When neutral antisite palladium on the magnesium sublattice (next to 7 Mg and 7 Pd) in Mg4Pd3 (No. 148) (Mg-rich environment, 28 atoms per supercell) is calculated with DFT (LDA) (remark: doubtful: it includes the strain energy of another functional's geometry), the energy of formation is 2.0 eV.

We ran r²SCAN+D3(BJ)-ATM on neutral oxygen in an interstitial position in Ca2Pt3Rh (No. 166) (24-atom supercell, elemental reference states) and found that its energy of formation is -0.8 eV.

We ran hybrid DFT (HSE06) on a neutral native nitrogen interstitial in H3Li3N2 (No. 6) (32-atom supercell, elemental reference states) (remark: doubtful: it includes the strain energy of another functional's geometry) and found that its energy of formation is 2.1 eV.

We ran PBEsol+D3(BJ) on a neutral native gallium interstitial in AsBa2GaO (No. 2) (30-atom supercell, elemental reference states) (remark: doubtful: it includes the strain energy of another functional's geometry) and found that its energy of formation is 0.9 eV.